HSE06 hybrid DFT run on monoclinic hafnium dioxide in P2₁/c, nearest-neighbor Ca_Hf–Mg_Hf pair (remark: the host may rearrange around Ca_Hf–Mg_Hf(0); the host may rearrange around Ca_Hf(0); the host may rearrange around Mg_Hf(+2)) finished: binding energy (positive if they attract) (Fermi level at the host's own trapped hole's level) = 0.52 eV
r2SCAN with HSE06 band edges run on RbPt₂S₃ in R3̄m, Hᵢ defect finished: zero phonon line (hole capture at charge 0) = 1.13 eV, relaxation energy (hole capture at charge 0) = 0.55 eV, emission peak if radiative (hole capture at charge 0) = 0.57 eV, emission width at 300 K (hole capture at charge 0) = 0.41 eV
r2SCAN+rVV10 run on CeP₂O₆F₂ in P3̄m1 finished: theoretical least direct gap = 1.61 eV
r2SCAN with HSE06 band edges run on HgGa₄P₄Se in R3m, La_Hg defect, at the chemical potential limit most favorable to the defect finished: formation energy with Fermi level in mid gap = 2.32 eV
r2SCAN meta-GGA run on Co₂Mn₀.₅Zr₀.₅Sn in Fm3̄m, random alloy finished: volume = 14 Å³/atom
HSE06 hybrid DFT run on Er3CuSnS7 in P63, (10-10) surface, ending in half a plane of Cu over S, from the bulk band edges (remark: 4f levels left out) finished: ionization energy = 6.5 eV
r2SCAN meta-GGA run on cubic yttrium(III) oxide, nearest-neighbor F_O–Ge_Y pair finished: lowest energy found relative to the nearest pair (charge +2, 4.0 Å apart) = 0.50 eV, lowest energy found relative to the nearest pair (charge +2, 4.22 Å apart) = 0.61 eV, lowest energy found relative to the nearest pair (charge +2, 4.47 Å apart) = 0.56 eV, lowest energy found relative to the nearest pair (charge +2, 4.49 Å apart) = 0.54 eV, lowest energy found relative to the nearest pair (charge +2, 4.5 Å apart) = 0.51 eV, lowest energy found relative to the nearest pair (charge +2, 4.51 Å apart) = 0.55 eV
r2SCAN+rVV10 with HSE06 band edges run on La3CuSnSe7 in P63, Mg on Cu's site, in the growth that favours it most finished: formation energy with Fermi level in mid gap = 0.49 eV
r2SCAN with HSE06 band edges run on Ca₉CdO₁₀ in C2/m, Cdᵢ defect (remark: further charges may be stable) finished: transition level above valence band (+2/+1) = 4.19 eV, transition level below conduction band (+2/+1) = 0.90 eV, transition level above valence band (+1/0) = 4.31 eV, transition level below conduction band (+1/0) = 0.78 eV
r2SCAN+rVV10 run on BaLa2S4 in Pnma, (102) surface, ending in BaS over Ba finished: outer atoms move out from slab middle (S) = 0.08 Å, outer atoms move out from slab middle (Ba) = -0.24 Å
r2SCAN with HSE06 band edges run on HgZn₂S₃ in Fdd2, vanadium-for-Zn substitution, site 8a: 0 0 1.0 finished: emission width at 300 K (electron capture at charge +2) = 0.34 eV
HSE06 hybrid DFT run on zircon (ZrSiO₄), Siᵢ defect finished: transition level above valence band (-2/-4) = 6.00 eV, transition level below conduction band (-2/-4) = 0.44 eV
HSE06 hybrid DFT run on HgGa₄As₄Se in R3m, Tm_Hg defect (remark: 4f levels left out) finished: transition level above valence band (+1/0) = 0.98 eV, transition level below conduction band (+1/0) = 0.00 eV
HSE06 hybrid DFT run on CdGeN2 in I-42d, N on Ge's site finished: transition level above valence band (+1/0) = 1.84 eV, transition level below conduction band (+1/0) = 0.18 eV
r2SCAN meta-GGA run on molybdenum (100) surface, Mo termination above Mo finished: work function = 3.8 eV; vs measured: work function 4.53 eV (bcc, (100) face, mean of 4 values, photoemission)
r2SCAN meta-GGA run on β-silicon nitride in P6₃/m, nearest-neighbor Mg_Si–O_N pair finished: binding energy (positive if they attract) (Mg_Si(-1) + O_N(+1) → Mg_Si–O_N(0)) = 1.93 eV, binding energy (positive if they attract) (Mg_Si(-2) + O_N(+1) → Mg_Si–O_N(-1)) = 2.58 eV